Calculations on GaNbO₄ in C2/m, no. 12 with r2SCAN with independent particles and HSE06's gap yield an electronic permittivity by independent particles of 4.05, a Abbe number of 33.2, a spread of the onset of absorption between polarisations of 0.08 eV and an absorption coefficient at 589 nm of 0.00 per μm.
With an independent-particle absorption spectrum (r2SCAN, shifted to HSE06's gap), we obtain for Cs₂VOCl₅ in I4mm, no. 107 an electronic permittivity by independent particles of 3.39 and a calculated height of the onset of absorption above the band gap of 0.24 eV.
With r2SCAN+rVV10 with independent particles and HSE06's gap, we obtain for KCuZnS₂ in I4̄m2, no. 119 an electronic permittivity by independent particles of 5.08, a spread of the onset of absorption between polarisations of 0.28 eV, a limiting solar efficiency of a film 500 nm thick of 8.8 % and an absorption coefficient at 589 nm of 0.00 per μm.
Calculations on Y₃HgInBr₁₂ in C2, no. 5 with r2SCAN+rVV10 with independent particles and HSE06's gap yield an electronic permittivity by independent particles of 3.81 and a limiting solar efficiency of a film 500 nm thick of 9.6 %.
Calculations on Sr₄SiAs₄ in I4̄2m, no. 121 with r2SCAN+rVV10 with independent particles and r2SCAN+rVV10's gap yield an electronic permittivity by independent particles of 9.09 and a spread of the onset of absorption between polarisations of 0.36 eV.
Calculations on Ag₅Hg₄P₈Cl₅ in C2/m, no. 12 with r2SCAN+rVV10 with independent particles and HSE06's gap yield an electronic permittivity by independent particles of 7.28, a spread of the onset of absorption between polarisations of 0.30 eV, a limiting solar efficiency of a film 500 nm thick of 9.7 % and an absorption coefficient at 589 nm of 0.00 per μm.
Calculations on AgI₂ in P2₁/c, no. 14 with r2SCAN+rVV10 with independent particles and HSE06's gap yield an electronic permittivity by independent particles of 6.92, a spread of the onset of absorption between polarisations of 0.18 eV and a limiting solar efficiency of a film 500 nm thick of 16.3 %.
Calculations on Li₃LaSbP in P2/m, no. 10 with r2SCAN with independent particles and G0W0's gap yield an electronic permittivity by independent particles of 11.41.
With r2SCAN+rVV10 with independent particles and r2SCAN+rVV10's gap, we obtain for NaSnAs in P6₃mc, no. 186 an electronic permittivity by independent particles of 11.07 and a spread of the onset of absorption between polarisations of 0.66 eV.
Calculations on Na₂LiAs in P6₃/mmc, no. 194 with r2SCAN with independent particles and r2SCAN's gap yield an electronic permittivity by independent particles of 6.90 and a spread of the onset of absorption between polarisations of 0.60 eV.
Calculations on RbTeO₂F in P2₁/m, no. 11 with r2SCAN with independent particles and HSE06's gap yield an electronic permittivity by independent particles of 2.88, a Abbe number of 27.0, a spread of the onset of absorption between polarisations of 0.66 eV and an absorption coefficient at 589 nm of 0.00 per μm.
With r2SCAN with independent particles and HSE06's gap, we obtain for K4TiSiS6 in Cm (gap: HSE06, wavelength: 589, thickness: 500) an electronic permittivity by independent particles of 3.83.
With r2SCAN+rVV10 with independent particles and r2SCAN+rVV10's gap, we obtain for Sn₃TeSe₅ in P31m, no. 157 an electronic permittivity by independent particles of 11.57 and a spread of the onset of absorption between polarisations of 0.07 eV.
With r2SCAN+rVV10 with independent particles and HSE06's gap, we obtain for Re₂Se₃S in P1̄, no. 2 (gap: HSE06, wavelength: 589, thickness: 500) an electronic permittivity by independent particles of 11.88.
With an independent-particle absorption spectrum (r2SCAN, shifted to HSE06's gap), we obtain for vacancy-ordered double perovskite Rb2PdBr6 in Fm-3m an electronic permittivity by independent particles of 5.51, a spread of the onset of absorption between polarisations of 0.00 eV and a calculated height of the onset of absorption above the band gap of 0.61 eV.
Calculations on Ag₂SrO₂ in I4₁/amd, no. 141 with r2SCAN with independent particles and r2SCAN's gap yield an electronic permittivity by independent particles of 5.73 and a spread of the onset of absorption between polarisations of 0.47 eV.